{"formula": "monoclinic Ca1 Cu4 La1", "sg": "No. 12", "xc": "r2SCAN", "net moment [μB per atom]": 0.00}
{"formula": "trigonal C1 Li1 Nb2 O2", "sg": "No. 164", "xc": "r2SCAN", "net moment [μB per atom]": 0.00}
{"formula": "trigonal N2 O1 Zr2", "sg": "No. 164", "xc": "r2SCAN", "net moment [μB per atom]": 0.00}
{"formula": "cubic Ge1 Mn1 O6 Sr2", "sg": "No. 225", "xc": "r²SCAN+rVV10", "net moment [μB per atom]": 0.00}
{"formula": "LaTh2NbO8", "sg": "I-42m", "xc": "r2SCAN", "net moment [μB per atom]": 0.00}
{"formula": "orthorhombic Cr1 O24 Sr7 Ta4 V4", "sg": "No. 35", "xc": "r²SCAN+U", "net moment [μB per atom]": 0.00}
{"formula": "hexagonal Fe4 Hf1 Sc1", "sg": "No. 186", "xc": "r2SCAN", "net moment [μB per atom]": 1.19}
{"formula": "trigonal I1 K1 O6 Ti1", "sg": "No. 149", "xc": "r²SCAN+rVV10", "net moment [μB per atom]": 0.00}